Simulation summary

Formula & Symmetry & Case & Method & Remark & Maximum zone-center phonon frequency (no LO-TO splitting) [1/cm] \\
\hline
tetragonal ordered MgS$_{0.8}$Te$_{0.2}$ & I$\bar{4}$m2 & +1.5% biaxial strain parallel to (001) & PBEsol & without LO-TO splitting & 368 \\
trigonal In$_{2}$AlAsSb$_{2}$ & P3m1 & +2% biaxial strain parallel to (0001) & PET-OMat-S (machine-learned potential) & without LO-TO splitting & 326 \\